DFT results

NiPt3Pd2Au2 (#42) | PBE | computed energy gap 0.00 eV
1T-HfSe2 (P-3m1), sheet, 3 layers | PBE+D3(BJ) | computed energy gap 0.38 eV; vs experiment: HfSe2 (P-3m1): band gap = 1.13 eV (n-type)
β-GaSe, two-dimensional structure, 2 layers thick | PBE+D3(BJ)+SOC | electron affinity χ 3.93 eV; vs experiment: GaSe (phase not stated): electron affinity = 3.35 eV
In2GaP3 (P3m1), (11-20) surface, 6.1 Å film | PBE+D3 (remark: doubtful: it includes the strain energy of another functional's geometry) | surface energy 0.85 J/m2
YSc2N3 (#164), C substitutional on N (site 3 of 3), x_C = 16.7% | PBEsol (remark: doubtful) | cell spin magnetic moment 0.102 μ_B | max. atomic spin moment m_s 0.078 μ_B
W (Im-3m), Nb substituting for W, 1 in 32 | PBE | electronic DOS in a window of about ±0.4 eV centered on the Fermi energy 0.447 states/eV per atom
HfTe2 (#164), two-dimensional structure, 3 layers thick | LDA | work function Φ 4.97 eV
Pb2Sn2Se5S, two-dimensional structure | rev-vdW-DF2 | heat of formation -0.32 eV per atom
ZnSnSb2 (#122), S substitutional on Sb, substituted fraction x = 1/16 | LDA (remark: doubtful: it includes the strain energy of another functional's geometry) | substitution energy E_sub -0.41 eV
MnP-type PdGe (#62), (010) slab, thickness t = 7.1 Å | PET-OMAD-S (machine-learned potential) | surface energy 1.28 J/m2
Ag2CuSn (#31) | PBEsol | computed energy gap 0.00 eV
In2GaAl2N5 (#160), C substitutional on N (next to 3 Ga and 1 In), substituted fraction x = 1/15 | LDA (remark: doubtful) | cell spin magnetic moment 0.011 μ_B | max. atomic spin moment m_s 0.003 μ_B